DFT results

formula & case & method & remark & Ga 2p3/2 binding energy (referenced to the vacuum level of the adsorbate-free surface, calibrated to one measured line) [eV] \\
\hline
bare β-Ga2O3(010) & surface Ga atom (bonded to 3 O, and to N of the adsorbate; level with the adsorbate-free surface's top heavy atom) beside reacted SiH3(NiPr2) (split into C6H16NSi (on Ga and O) and H (on Ga)), coverage 0.73 per nm² & HSE06 ΔSCF on r2SCAN+rVV10 geometries & its lab check passed, but had no case like this; the surface is metastable, as it has a lower form; its calibration, in a metal, may not carry over; other products may be lower & 1123.80 \\